{"formula": "amorphous InGaZnO4 cooled from the melt at 270 K/ps", "case": "O atom (neighbours Zn at 1.93 Å (which has 4 O), Zn at 1.98 Å (5 O), Ga at 2.07 Å (6 O), In at 2.11 Å (6 O)), sample 1, generated by quenching, no defect introduced, smeared by 1 eV, energy axis anchored to the peak position measured for ZnO", "xc": "r2SCAN with a full core hole", "remark": "such values missed their lab check; a learned potential made the glass", "photon energy at which the O K-edge absorption cross section first reaches 0.25 Mb [eV]": 532.38, "normalized first moment of the O K-edge XAS spectrum over 528–548 eV [eV]": 538.56, "O K-edge XANES peak energy (peak 1 of 3) [eV]": 534.8, "O K-edge absorption peak energy (2nd of 3 peaks) [eV]": 538.8, "O K-edge absorption peak energy (3rd of 3 peaks) [eV]": 541.6}
{"formula": "amorphous SiO2 with 4.1 OH per 100 Å² of surface", "case": "reaction O-H* + MoO2Cl2 → O-MoO2Cl* + HCl at a full inhibitor layer of trimethoxy(propyl)silane (bound by Si(nPr)(OMe)3 + H* → SiC5H13O2* + CH4O; 2.8 per nm²), in-plane cell area 1.45 nm², pressure of the gas 10 Pa", "xc": "transition-state theory on optB88-vdW//r2SCAN+rVV10", "remark": "not checked against measurements; one patch of a glass that a learned potential made; the slab has a lower form; with estimated vibrations", "log10 of the net turnover frequency in s⁻¹ at 250 °C, neglecting competing reactions": -10.2, "log10 of the net turnover frequency in s⁻¹ at 400 °C, neglecting competing reactions": -8.2, "log10 of the net turnover frequency in s⁻¹ at 550 °C, neglecting competing reactions": -6.9}